crystal	space group	system	method	remark	result
Nb4VN5	#187	C substituting for N (site 2 of 3), 1 of 20 replaced	DFT-PBEsol	-	DOS near EF (about ±0.4 eV) 0.236 states/eV per atom
GdBiO4	#14	-	DFT (r2SCAN)	-	elastic Debye temperature θD 362.1 K
ordered PtS0.5Se1.5	-	2D slab	DFT (r2SCAN)	doubtful	electron affinity 4.61 eV
ZrTi2Fe2Cu	#107	-	DFT (r2SCAN)	-	reflectance at 589 nm 53.71 %; n(589 nm) 3.844; extinction coefficient κ (λ = 589 nm) 3.123; n(193 nm) 0.955; extinction coefficient κ (λ = 193 nm) 2.446
HfTiTe4	P2/m	-	DFT (r2SCAN)	-	DOS near EF (about ±0.2 eV) 0.323 states/eV per atom
BeSiP2	I-42d	-	GAM	-	formation energy from the elements -0.10 eV/atom
(100)-oriented DyNi2P2 surface	#139	film thickness 3.8 Å	DFT (r2SCAN)	doubtful: the cell isn't fully relaxed	DOS near EF (about ±0.2 eV) 0.919 states/eV per atom; spin polarization near the Fermi level -55.89 %; largest atomic spin magnetic moment 4.607 Bohr magnetons
Mn3Fe2Co2	R-3m	(11-20) surface, 4.8 Å film	vdW-DF3-opt1	doubtful	vacuum work function 4.78 eV
YWN3	#12	-	DFT (r2SCAN)	-	V/N 14.4 Å3/atom
yttrium sesquiselenide	#70	-	PET-MAD-S 1.6 (machine-learned potential)	-	V/N 28.9 Å3/atom
(11-20)-oriented TiV2NiSi2 surface	#166	film thickness 3.7 Å	SevenNet-l3i5 (machine-learned potential)	-	surface formation energy 1.56 J m⁻²
InGa3Al3Sb7	Imm2	neutral Al-on-Ga antisite (site 3 of 3), 28-atom cell	DFT-PBEsol	-	calculated maximum bandgap in the neighbourhood of the Fermi energy 0.492 eV; calculated HOMO-LUMO gap 0.492 eV
SrRhGa	#129	-	PET-MAD-S 1.6 (machine-learned potential)	-	V/N 24.0 Å3/atom
(11-20)-oriented TaWMo2P4 surface	#156	film thickness 4.8 Å	r²SCAN+SOC	doubtful: it includes the strain energy of another functional's geometry	surface formation energy 2.28 J m⁻²
In2CdGeSe4	#121	-	DFT (r2SCAN)	-	calculated bandgap 0.25 eV
Zr6PdTe2	#157	neutral Zr monovacancy (11-fold site), relative to the pure elements, supercell of 27 atoms	hybrid DFT (HSE06)	doubtful: it includes the strain energy of another functional's geometry	formation enthalpy 2.05 eV